Q: What does an optimally tuned hybrid with spin-orbit coupling give for hexagonal SrBeSi2N4 (P-62c, No. 190)?
A: The theoretical E_gap is 4.91 eV.

Task: estimate the HSE result for orthorhombic Tl2SrO2F4 (Ccce, No. 68).
Answer: theoretical E_gap 1.46 eV

Q: What does r²SCAN give for tetragonal Ca2CoOsSi2 (P-4m2, No. 115)?
A: The theoretical E_gap is 0.00 eV.

Task: estimate the HSE result for AuOBr (P3m1).
Answer: theoretical E_gap 2.01 eV

Task: estimate the r²SCAN result for orthorhombic Ca3BN3 (Cmcm, No. 63).
Answer: theoretical E_gap 1.29 eV

Task: estimate the DD-r2SCANH with spin-orbit coupling result for Lu2YN2I3 (C2/m).
Answer: theoretical E_gap 2.63 eV

In experiments on Ag2Se (β), the band gap is 0.07 eV.
Q: What does HSE give for hexagonal Ag2Se (P6222, No. 180)?
A: The theoretical E_gap is 0.00 eV.

Q: What does r2SCANh give for CdGeO3 ilmenite?
A: The theoretical E_gap is 3.25 eV.